The (001) surface of RuMn5Nb6 (Immm) (12.9 Å thin film) was studied in HISS, where its work function Φ equals 4.59 eV.